Compound & Space group & Method & Remark & E$_{mix}$ (ref. Cd$_{5}$STe$_{4}$ and Cd$_{5}$SSe$_{4}$, both I-4) [meV per atom] \\
\hline
Cd$_{5}$STe$_{2}$Se$_{2}$ & P1, #1 & SCAN & doubtful: it includes the strain energy of another functional's geometry & 6.073 \\